{"compound": "homogeneous gas reaction in which NiCl₂ and SiH₂Cl₂ swap ligands to yield NiHCl and SiHCl₃", "method": "PW6B95-D3(BJ)//ωB97X-D3(BJ)", "remark": "not checked against measurements", "ΔH_TS (T = 298 K, triplet, step 2/2, rel. to separated reactants) [kJ/mol]": 31.3}
{"compound": "amorphous mixed oxide of indium, gallium and zinc in the atomic proportions 2:1:3", "system": "Zn atom (bonded to 4 O and 1 H; to 4 O without the defect; 1.78 Å from the defect) at interstitial H (charge -1; as H on metal; nearest metals Zn at 1.7 Å, Zn at 1.8 Å, Zn at 1.9 Å, Ga at 3.5 Å and In at 3.5 Å)", "method": "r2SCAN meta-GGA", "remark": "such values missed their lab check; a learned potential made the glass; usually not the lowest form at this charge; includes a lasting rearrangement of the glass", "⁶⁷Zn quadrupole coupling constant (C_Q) [MHz]": -14.6, "EFG tensor asymmetry": 0.15}
{"compound": "amorphous gallium zinc oxide with an atomic Ga:Zn ratio of 1:1", "system": "O atom (bonded to 2 Ga and 1 Zn; 2.92 Å from the defect) at interstitial H (charge -1; as H on metal; nearest metals Ga at 1.6 Å, Zn at 2.1 Å, Ga at 2.9 Å, Zn at 3.0 Å and Zn at 3.3 Å)", "method": "HSE06 on r2SCAN geometries", "remark": "such values missed their lab check; a learned potential made the glass; usually not the lowest form at this charge; the sign means little, as η is near 1", "NQCC C_Q for ¹⁷O [MHz]": -5.15}
{"compound": "thermal ALD of NiAl on Al/Ni-terminated NiAl(110) from Ni(dmap)2, then AlI3, then H2", "system": "doses: 10 Pa for 2 s then 100 Pa for 10 s then 100 Pa for 10 s, with 5 s purges, dmap: 1-dimethylamino-2-propoxide", "method": "a mean-field microkinetic model on rev-vdW-DF2 (worse than guessing on published processes)", "remark": "this model missed its lab check; growth from the precursor alone may be false; the model has no sink for the precursor's carbon, so any that stays limits growth; saturation is unsure, as dense layers rebuild the surface; no growth of NiAl, with solid Al2O3 favoured; that may be false, as this functional puts deposition too far uphill; not yet steady; a gap in growth may be false, as a full layer can jam in the model", "net Al GPC at 100 °C [atoms/nm²]": 0.00, "net Ni GPC at 100 °C [atoms/nm²]": 0.058}
{"compound": "Cl-transfer step from adsorbed Al(CH₃)₃Cl to the Ru(0001) surface, Al(CH₃)₃Cl* → Al(CH₃)₃* + Cl*", "method": "harmonic transition-state theory on RPBE//rev-vdW-DF2", "remark": "a bond is so stretched that an adsorbate may be little more than its pieces; only an estimate, as no saddle converged", "base-10 logarithm of the forward reaction rate constant in s⁻¹ at 200 °C": 9.9, "base-10 logarithm of the forward reaction rate constant in s⁻¹ at 300 °C": 10.4, "base-10 logarithm of the forward reaction rate constant in s⁻¹ at 400 °C": 10.8}
{"compound": "OH-covered β-Ga₂O₃(010) (terminal hydroxyl density 5.8 nm⁻², bridging hydroxyl density 5.8 nm⁻²)", "system": "C atom (in C9H24HfN3; bonded to 3 H and N; one of 3 alike) of the adsorbed product of the step O-H* + Hf(NEtMe)4 → O-Hf(NEtMe)3* + HNEtMe, coverage = 0.73/nm2", "method": "r2SCAN ΔSCF on r2SCAN+rVV10 geometries", "remark": "not checked against measurements; the product may have lower forms", "C 1s binding-energy shift relative to gas-phase Hf(NEtMe)4 (C bonded to 3 H and N), averaged over 4 atoms of this kind [eV]": -1.01, "initial-state C 1s binding energy shift vs. C bonded to 3 H and N in gas-phase Hf(NEtMe)4, mean of 4 such atoms [eV]": -0.35, "ΔE_FS(C 1s) vs. ⟨C(3 H, N)⟩ over 4 atoms in Hf(NEtMe)4(g) [eV]": -0.66}
{"compound": "amorphous mixed oxide of indium, gallium and zinc in the atomic proportions 2:3:1", "system": "O atom (bonded to 1 In and 2 Ga; to 2 In and 2 Ga without the defect; 2.22 Å from the defect) at an O vacancy holding two H (charge +2; as one H on metal and a hydroxyl; the missing O was bonded to 2 In and 2 Ga; nearest metals Ga at 1.9 Å, Ga at 2.4 Å, In at 2.5 Å, In at 3.0 Å and In at 3.4 Å)", "method": "HSE06 on r2SCAN geometries", "remark": "such values missed their lab check; a learned potential made the glass", "NQCC C_Q for ¹⁷O [MHz]": 5.67}
{"compound": "short-circuited Ru(0001)/Hf₀.₅Zr₀.₅O₂(111)/Ru(0001) capacitor with a polar Pca2_1 film", "system": "6 cation planes thick, ordered alloy, hcp Ru strained to fit the film, abrupt single-domain model, polarization counted from cubic fluorite, with In in place of all the outermost cations and 1/2 O removed for each outermost cation at its top interface, polarized toward the top interface, planes counted from the interface that the polarization points away from", "method": "r2SCAN+rVV10", "remark": "not checked against measurements", "out-of-plane polar offset Δz(cation–anion) at cation plane 1 [Å]": 0.19, "out-of-plane polar offset Δz(cation–anion) at cation plane 2 [Å]": 0.22, "out-of-plane polar offset Δz(cation–anion) at cation plane 3 [Å]": 0.21, "out-of-plane polar offset Δz(cation–anion) at cation plane 4 [Å]": 0.21, "out-of-plane polar offset Δz(cation–anion) at cation plane 5 [Å]": 0.22}